Relaxed structures from a DFT study of these cases:
- MoOCl4 adsorbed on bare Ru(10-10)
- the reaction MoOCl4 → MoOCl3* + Cl* on bare Ru(10-10)
- the reaction MoOCl4 → MoCl4* + O* on bare Ru(10-10)

They can include metastable forms and reference structures, such as a clean host or a free molecule. Learned potentials proposed many of the starting structures, and made any amorphous part.

A slab (Cl4MoORu64, net moment 0.7 μB), relaxed in r2SCAN+rVV10 with the first 32 atoms held:
70
Lattice="10.788 0 0 -5.394 8.5036 0 0 0 27.5" pbc="T T F"
Ru 0 1.063 6
Ru 2.697 1.063 6
Ru 5.394 1.063 6
Ru 8.091 1.063 6
Ru -2.697 5.315 6
Ru 0 5.315 6
Ru 2.697 5.315 6
Ru 5.394 5.315 6
Ru -1.348 3.189 6.779
Ru 1.348 3.189 6.779
Ru 4.045 3.189 6.779
Ru 6.743 3.189 6.779
Ru -4.045 7.441 6.779
Ru -1.348 7.441 6.779
Ru 1.348 7.441 6.779
Ru 4.045 7.441 6.779
Ru 1.348 1.063 8.336
Ru 4.045 1.063 8.336
Ru 6.743 1.063 8.336
Ru 9.44 1.063 8.336
Ru -1.348 5.315 8.336
Ru 1.348 5.315 8.336
Ru 4.045 5.315 8.336
Ru 6.743 5.315 8.336
Ru 0 3.189 9.114
Ru 2.697 3.189 9.114
Ru 5.394 3.189 9.114
Ru 8.091 3.189 9.114
Ru -2.697 7.441 9.114
Ru 0 7.441 9.114
Ru 2.697 7.441 9.114
Ru 5.394 7.441 9.114
Ru 0.017 1.061 10.67
Ru 2.697 1.064 10.715
Ru 5.379 1.065 10.663
Ru 8.089 1.064 10.708
Ru -2.698 5.313 10.702
Ru 0.006 5.314 10.698
Ru 2.7 5.316 10.706
Ru 5.393 5.318 10.704
Ru -1.332 3.18 11.462
Ru 1.348 3.19 11.463
Ru 4.043 3.187 11.459
Ru 6.738 3.189 11.481
Ru -4.04 7.449 11.469
Ru -1.349 7.439 11.474
Ru 1.346 7.442 11.478
Ru 4.046 7.452 11.503
Ru 6.742 1.045 12.97
Ru 1.326 1.068 12.997
Ru 4.052 1.075 12.995
Ru 9.433 1.078 13.023
Ru -1.366 5.312 12.99
Ru 1.359 5.304 12.996
Ru 4.05 5.271 12.994
Ru 6.726 5.344 12.988
Ru -0.009 3.212 13.749
Ru 2.717 3.178 13.7
Ru -2.703 7.448 13.692
Ru -0.002 7.395 13.748
Ru 5.4 7.427 13.736
Ru 5.379 3.166 13.81
Ru 8.084 3.192 13.754
Ru 2.715 7.486 13.751
O 6.719 2.739 15.235
Mo 7.929 1.158 15.368
Cl 4.053 7.556 15.784
Cl -0.799 2.565 15.866
Cl 0.465 8.276 15.853
Cl 7.828 1.266 17.719

A slab (Cl4MoORu64, net moment 0.5 μB), relaxed in r2SCAN+rVV10 with the first 32 atoms held:
70
Lattice="10.788 0 0 -5.394 8.5036 0 0 0 27.5" pbc="T T F"
Ru 0 1.063 6
Ru 2.697 1.063 6
Ru 5.394 1.063 6
Ru 8.091 1.063 6
Ru -2.697 5.315 6
Ru 0 5.315 6
Ru 2.697 5.315 6
Ru 5.394 5.315 6
Ru -1.348 3.189 6.779
Ru 1.348 3.189 6.779
Ru 4.045 3.189 6.779
Ru 6.743 3.189 6.779
Ru -4.045 7.441 6.779
Ru -1.348 7.441 6.779
Ru 1.348 7.441 6.779
Ru 4.045 7.441 6.779
Ru 1.348 1.063 8.336
Ru 4.045 1.063 8.336
Ru 6.743 1.063 8.336
Ru 9.44 1.063 8.336
Ru -1.348 5.315 8.336
Ru 1.348 5.315 8.336
Ru 4.045 5.315 8.336
Ru 6.743 5.315 8.336
Ru 0 3.189 9.114
Ru 2.697 3.189 9.114
Ru 5.394 3.189 9.114
Ru 8.091 3.189 9.114
Ru -2.697 7.441 9.114
Ru 0 7.441 9.114
Ru 2.697 7.441 9.114
Ru 5.394 7.441 9.114
Ru 0 1.066 10.705
Ru 2.695 1.065 10.705
Ru 5.389 1.061 10.7
Ru 8.091 1.058 10.705
Ru -2.696 5.314 10.713
Ru -0.016 5.312 10.671
Ru 2.701 5.318 10.709
Ru 5.409 5.316 10.663
Ru -1.351 3.197 11.47
Ru 1.349 3.202 11.505
Ru 4.048 3.194 11.475
Ru 6.744 3.19 11.47
Ru -4.042 7.441 11.458
Ru -1.351 7.442 11.458
Ru 1.335 7.43 11.472
Ru 4.052 7.44 11.484
Ru 1.342 1.021 12.994
Ru 4.033 1.058 12.994
Ru 6.756 1.075 12.988
Ru 9.448 1.088 12.988
Ru -1.324 5.322 12.996
Ru 1.357 5.325 13.031
Ru 4.048 5.3 12.97
Ru 6.741 5.326 12.993
Ru 5.398 3.144 13.746
Ru -0.007 3.172 13.74
Ru 8.1 3.196 13.691
Ru -2.714 7.432 13.693
Ru -0.005 7.452 13.729
Ru 2.684 3.226 13.751
Ru 2.687 7.431 13.786
Ru 5.425 7.422 13.809
O 4.124 6.966 15.228
Mo 2.902 5.388 15.367
Cl 1.337 3.335 15.787
Cl 1.035 7.074 15.827
Cl 4.945 3.987 15.864
Cl 2.993 5.499 17.721

A slab (Cl4MoORu64, net moment 0.7 μB), relaxed in r2SCAN+rVV10 with the first 32 atoms held:
70
Lattice="10.788 0 0 -5.394 8.5036 0 0 0 27.5" pbc="T T F"
Ru 0 1.063 6
Ru 2.697 1.063 6
Ru 5.394 1.063 6
Ru 8.091 1.063 6
Ru -2.697 5.315 6
Ru 0 5.315 6
Ru 2.697 5.315 6
Ru 5.394 5.315 6
Ru -1.348 3.189 6.779
Ru 1.348 3.189 6.779
Ru 4.045 3.189 6.779
Ru 6.743 3.189 6.779
Ru -4.045 7.441 6.779
Ru -1.348 7.441 6.779
Ru 1.348 7.441 6.779
Ru 4.045 7.441 6.779
Ru 1.348 1.063 8.336
Ru 4.045 1.063 8.336
Ru 6.743 1.063 8.336
Ru 9.44 1.063 8.336
Ru -1.348 5.315 8.336
Ru 1.348 5.315 8.336
Ru 4.045 5.315 8.336
Ru 6.743 5.315 8.336
Ru 0 3.189 9.114
Ru 2.697 3.189 9.114
Ru 5.394 3.189 9.114
Ru 8.091 3.189 9.114
Ru -2.697 7.441 9.114
Ru 0 7.441 9.114
Ru 2.697 7.441 9.114
Ru 5.394 7.441 9.114
Ru 0.002 1.062 10.706
Ru 2.697 1.063 10.704
Ru 5.392 1.064 10.707
Ru 8.091 1.063 10.699
Ru -2.691 5.313 10.676
Ru 0 5.315 10.715
Ru 2.691 5.317 10.676
Ru 5.394 5.314 10.716
Ru -1.35 3.188 11.471
Ru 1.337 3.195 11.462
Ru 4.044 3.197 11.491
Ru 6.745 3.19 11.488
Ru -4.045 7.434 11.491
Ru -1.338 7.435 11.462
Ru 1.35 7.442 11.472
Ru 4.043 7.439 11.489
Ru 4.048 1.035 12.984
Ru 6.735 1.05 12.996
Ru 1.346 1.091 12.985
Ru 9.448 1.077 12.996
Ru -1.359 5.319 12.995
Ru 1.359 5.31 12.995
Ru 4.027 5.328 13.001
Ru 6.762 5.302 12.999
Ru 0.003 3.193 13.698
Ru 2.686 3.181 13.717
Ru 5.366 3.232 13.739
Ru -2.687 7.449 13.716
Ru -0.003 7.435 13.697
Ru 5.422 7.397 13.739
Ru 8.088 3.149 13.764
Ru 2.7 7.482 13.764
Mo 5.397 5.314 15.549
Cl 3.95 3.192 15.766
Cl -3.949 7.434 15.767
Cl 7.572 3.924 15.906
Cl 3.215 6.71 15.905
O 5.39 5.316 17.251

A slab (Cl4MoORu64, net moment 0.5 μB), relaxed in r2SCAN+rVV10 with the first 32 atoms held:
70
Lattice="10.788 0 0 -5.394 8.5036 0 0 0 27.5" pbc="T T F"
Ru 0 1.063 6
Ru 2.697 1.063 6
Ru 5.394 1.063 6
Ru 8.091 1.063 6
Ru -2.697 5.315 6
Ru 0 5.315 6
Ru 2.697 5.315 6
Ru 5.394 5.315 6
Ru -1.348 3.189 6.779
Ru 1.348 3.189 6.779
Ru 4.045 3.189 6.779
Ru 6.743 3.189 6.779
Ru -4.045 7.441 6.779
Ru -1.348 7.441 6.779
Ru 1.348 7.441 6.779
Ru 4.045 7.441 6.779
Ru 1.348 1.063 8.336
Ru 4.045 1.063 8.336
Ru 6.743 1.063 8.336
Ru 9.44 1.063 8.336
Ru -1.348 5.315 8.336
Ru 1.348 5.315 8.336
Ru 4.045 5.315 8.336
Ru 6.743 5.315 8.336
Ru 0 3.189 9.114
Ru 2.697 3.189 9.114
Ru 5.394 3.189 9.114
Ru 8.091 3.189 9.114
Ru -2.697 7.441 9.114
Ru 0 7.441 9.114
Ru 2.697 7.441 9.114
Ru 5.394 7.441 9.114
Ru -0.005 1.065 10.7
Ru 2.697 1.069 10.705
Ru 5.394 1.06 10.705
Ru 8.089 1.061 10.705
Ru -2.696 5.316 10.713
Ru -0.016 5.318 10.671
Ru 2.702 5.311 10.709
Ru 5.409 5.314 10.663
Ru -1.351 3.188 11.459
Ru 1.335 3.2 11.473
Ru 4.052 3.19 11.483
Ru 6.746 3.189 11.458
Ru -4.044 7.44 11.47
Ru -1.351 7.433 11.47
Ru 1.35 7.428 11.505
Ru 4.048 7.436 11.475
Ru 4.053 1.039 12.988
Ru 1.361 1.05 12.988
Ru 6.735 1.105 12.995
Ru 9.427 1.068 12.994
Ru -1.324 5.307 12.996
Ru 1.357 5.305 13.031
Ru 4.048 5.33 12.97
Ru 6.741 5.304 12.993
Ru -0.005 3.179 13.728
Ru 8.073 3.198 13.693
Ru -2.688 7.434 13.691
Ru -0.008 7.459 13.74
Ru 5.398 7.485 13.746
Ru 2.685 3.199 13.788
Ru 5.426 3.207 13.809
Ru 2.684 7.404 13.751
O 4.126 3.664 15.227
Mo 2.903 5.243 15.367
Cl 1.044 3.546 15.824
Cl 1.337 7.294 15.787
Cl 4.946 6.641 15.865
Cl 2.997 5.13 17.72

A slab (Cl4MoORu64, net moment 0.1 μB), relaxed in r2SCAN+rVV10 with the first 32 atoms held:
70
Lattice="10.788 0 0 -5.394 8.5036 0 0 0 27.5" pbc="T T F"
Ru 0 1.063 6
Ru 2.697 1.063 6
Ru 5.394 1.063 6
Ru 8.091 1.063 6
Ru -2.697 5.315 6
Ru 0 5.315 6
Ru 2.697 5.315 6
Ru 5.394 5.315 6
Ru -1.348 3.189 6.779
Ru 1.348 3.189 6.779
Ru 4.045 3.189 6.779
Ru 6.743 3.189 6.779
Ru -4.045 7.441 6.779
Ru -1.348 7.441 6.779
Ru 1.348 7.441 6.779
Ru 4.045 7.441 6.779
Ru 1.348 1.063 8.336
Ru 4.045 1.063 8.336
Ru 6.743 1.063 8.336
Ru 9.44 1.063 8.336
Ru -1.348 5.315 8.336
Ru 1.348 5.315 8.336
Ru 4.045 5.315 8.336
Ru 6.743 5.315 8.336
Ru 0 3.189 9.114
Ru 2.697 3.189 9.114
Ru 5.394 3.189 9.114
Ru 8.091 3.189 9.114
Ru -2.697 7.441 9.114
Ru 0 7.441 9.114
Ru 2.697 7.441 9.114
Ru 5.394 7.441 9.114
Ru 0.003 1.067 10.689
Ru 2.695 1.055 10.695
Ru 5.404 1.068 10.709
Ru 8.088 1.064 10.69
Ru -2.696 5.314 10.711
Ru -0.005 5.31 10.696
Ru 2.705 5.321 10.698
Ru 5.399 5.314 10.714
Ru -1.351 3.178 11.476
Ru 1.354 3.19 11.459
Ru 4.041 3.186 11.482
Ru 6.747 3.203 11.493
Ru -4.055 7.442 11.485
Ru -1.34 7.438 11.474
Ru 1.345 7.441 11.456
Ru 4.046 7.456 11.489
Ru 4.05 1.044 13.004
Ru 1.373 1.065 12.992
Ru 6.727 1.057 12.983
Ru 9.439 1.066 13.011
Ru -1.34 5.299 12.985
Ru 1.356 5.333 12.98
Ru 4.037 5.327 12.994
Ru 6.741 5.31 13.042
Ru 0.034 3.16 13.738
Ru 2.715 3.193 13.678
Ru 5.356 3.176 13.697
Ru -0.005 7.426 13.689
Ru 2.674 7.402 13.738
Ru -2.669 7.485 13.734
Ru 5.406 7.499 13.745
Ru 8.075 3.187 13.788
Cl 6.809 6.243 15.352
Mo -1.019 1.62 15.539
O 8.23 2.507 15.691
Cl 0.232 3.66 16.017
Cl 2.941 8.044 15.963
Cl 0.386 0.614 17.075

A slab (Cl4MoORu64), relaxed in r2SCAN+rVV10 with the first 32 atoms held:
70
Lattice="10.788 0 0 -5.394 8.5036 0 0 0 27.5" pbc="T T F"
Ru 0 1.063 6
Ru 2.697 1.063 6
Ru 5.394 1.063 6
Ru 8.091 1.063 6
Ru -2.697 5.315 6
Ru 0 5.315 6
Ru 2.697 5.315 6
Ru 5.394 5.315 6
Ru -1.348 3.189 6.779
Ru 1.348 3.189 6.779
Ru 4.045 3.189 6.779
Ru 6.743 3.189 6.779
Ru -4.045 7.441 6.779
Ru -1.348 7.441 6.779
Ru 1.348 7.441 6.779
Ru 4.045 7.441 6.779
Ru 1.348 1.063 8.336
Ru 4.045 1.063 8.336
Ru 6.743 1.063 8.336
Ru 9.44 1.063 8.336
Ru -1.348 5.315 8.336
Ru 1.348 5.315 8.336
Ru 4.045 5.315 8.336
Ru 6.743 5.315 8.336
Ru 0 3.189 9.114
Ru 2.697 3.189 9.114
Ru 5.394 3.189 9.114
Ru 8.091 3.189 9.114
Ru -2.697 7.441 9.114
Ru 0 7.441 9.114
Ru 2.697 7.441 9.114
Ru 5.394 7.441 9.114
Ru 0.017 1.06 10.667
Ru 2.698 1.067 10.707
Ru 5.38 1.064 10.662
Ru 8.095 1.065 10.7
Ru -2.704 5.315 10.703
Ru 0.012 5.311 10.705
Ru 2.701 5.31 10.718
Ru 5.385 5.312 10.719
Ru -1.334 3.186 11.457
Ru 1.341 3.188 11.476
Ru 4.042 3.185 11.469
Ru 6.735 3.192 11.488
Ru -1.344 7.441 11.474
Ru 1.349 7.449 11.48
Ru 4.051 7.44 11.505
Ru -4.046 7.457 11.472
Ru 1.323 1.081 12.994
Ru 4.066 1.063 12.982
Ru 6.765 1.059 12.961
Ru 9.431 1.084 13.002
Ru -1.361 5.319 13
Ru 1.321 5.31 12.99
Ru 4.054 5.276 13.034
Ru 6.732 5.359 12.993
Ru 2.692 3.107 13.73
Ru 8.077 3.223 13.728
Ru -2.697 7.449 13.691
Ru 5.422 7.442 13.734
Ru 2.711 7.455 13.715
Ru 5.404 3.124 13.834
Ru -0.027 3.205 13.767
Ru -0.006 7.431 13.766
Mo 7.982 1.147 15.241
O 6.826 2.715 15.31
Cl 3.906 4.293 15.416
Cl 4.004 7.637 15.827
Cl -0.837 2.49 15.938
Cl 0.603 8.313 15.934

A slab (Cl4MoORu64, net moment 0.6 μB), relaxed in r2SCAN+rVV10 with the first 32 atoms held:
70
Lattice="10.788 0 0 -5.394 8.5036 0 0 0 27.5" pbc="T T F"
Ru 0 1.063 6
Ru 2.697 1.063 6
Ru 5.394 1.063 6
Ru 8.091 1.063 6
Ru -2.697 5.315 6
Ru 0 5.315 6
Ru 2.697 5.315 6
Ru 5.394 5.315 6
Ru -1.348 3.189 6.779
Ru 1.348 3.189 6.779
Ru 4.045 3.189 6.779
Ru 6.743 3.189 6.779
Ru -4.045 7.441 6.779
Ru -1.348 7.441 6.779
Ru 1.348 7.441 6.779
Ru 4.045 7.441 6.779
Ru 1.348 1.063 8.336
Ru 4.045 1.063 8.336
Ru 6.743 1.063 8.336
Ru 9.44 1.063 8.336
Ru -1.348 5.315 8.336
Ru 1.348 5.315 8.336
Ru 4.045 5.315 8.336
Ru 6.743 5.315 8.336
Ru 0 3.189 9.114
Ru 2.697 3.189 9.114
Ru 5.394 3.189 9.114
Ru 8.091 3.189 9.114
Ru -2.697 7.441 9.114
Ru 0 7.441 9.114
Ru 2.697 7.441 9.114
Ru 5.394 7.441 9.114
Ru -0.001 1.054 10.701
Ru 2.695 1.063 10.709
Ru 5.393 1.072 10.701
Ru 8.089 1.064 10.709
Ru -2.699 5.315 10.661
Ru 0.002 5.315 10.708
Ru 2.695 5.315 10.653
Ru 5.392 5.315 10.695
Ru -1.352 3.193 11.49
Ru 1.356 3.189 11.479
Ru 4.031 3.208 11.472
Ru 6.755 3.206 11.479
Ru -4.033 7.423 11.479
Ru -1.352 7.435 11.489
Ru 1.356 7.44 11.48
Ru 4.031 7.422 11.472
Ru 1.316 1.038 12.996
Ru 9.463 1.013 12.991
Ru 4.068 1.113 12.992
Ru 6.71 1.089 12.996
Ru -1.36 5.314 13.011
Ru 1.373 5.315 12.992
Ru 4.029 5.314 13.019
Ru 6.77 5.314 13.03
Ru 8.108 3.126 13.738
Ru -0.013 3.214 13.703
Ru 5.404 3.224 13.73
Ru -0.013 7.415 13.703
Ru 5.403 7.403 13.729
Ru -2.68 7.505 13.737
Ru 2.672 3.116 13.768
Ru 2.671 7.515 13.768
O 5.389 5.326 14.536
Mo 0.269 5.315 15.263
Cl -1.367 3.524 15.826
Cl -1.366 7.107 15.825
Cl 2.043 3.703 16.005
Cl 2.046 6.925 16.005
